Computed values

Formula  Symmetry  Case  Theory  Remark  Result
intermetallic IrAu₃  Pm3̄m  -  DFT-HSE06  doubtful  density of states within about 0.2 eV of the Fermi level 0.660 states/eV per atom
intermetallic NiCu₂Sn₂  P6̄m2  [11̄00]–[0001] shear strain: +3.6%  DFT-PBEsol  without LO-TO splitting  highest zone-center phonon frequency 249 cm⁻¹